DFT results

Formula  Symmetry  Case  Method  Result
NiPd$_3$Zn intermetallic  I4mm, tetragonal  -  r²SCAN  volume per atom 13.7 Å³/atom
lithium lutetium oxide (LiLu$_3$O$_5$)  C2, monoclinic  site: Lu1  an estimate of Eu²⁺'s light (r2SCAN+U ΔSCF and a learned potential's force constants)  estimated Eu²⁺ Stokes shift 0.48 eV; estimated Eu²⁺ emission bandwidth at 300 K 294 meV
Li$_2$Ba$_2$OTe$_2$  I4/mmm, tetragonal  -  r2SCAN+rVV10  shear modulus 20 GPa; modulus of elasticity 50 GPa
KCrS2  R-3m  double counting: following, kelvin: 600  PBEsol+DMFT at 600 K, paramagnetic  E$_g$ (DMFT, paramagnetic) 1.6 eV; largest dynamically screened local magnetic moment along a single axis in the paramagnetic phase (DMFT) 3.1 Bohr magnetons; largest instantaneous local magnetic moment along one axis from DMFT 3.34 Bohr magnetons